DFT results

We ran DFT-PBE on OsAl2 (space group P6422) and found that its calculated band gap is 0.32 eV.